First-principles data

| crystal | space group | system | theory | mean atomic volume [Å^3/atom] |
|---|---|---|---|---|
| TaMo6Cr | C2/m, #12 | C2/m order | MACE-MPA-0 (machine-learned potential) | 15.6 |
| Sc3InO | Pm-3m, #221 | +0.5% uniaxial strain along [111] | SevenNet-0 (machine-learned potential) | 17.6 |
| COTe | R3m, #160 | -1% uniaxial strain along [11-20] | vdW-DF-cx | 27.4 |
| Cs2MgPb | Cmcm, #63 | - | MACE-MPA-0 (machine-learned potential) | 49.5 |
| Al3GaBP5 | Cm | -1% uniaxial strain along [001] | DFT (PBEsol) | 18.3 |
| Ag3LaGa2O6 | C2/m, #12 | -2% uniaxial strain along [100] | hybrid DFT (HSE06) | 13.9 |
| YCuP2Se6 | P-31c | - | rev-vdW-DF2 | 24.4 |
| Hf6Si2BC | C2/m, #12 | - | DFT (r2SCAN) | 16.7 |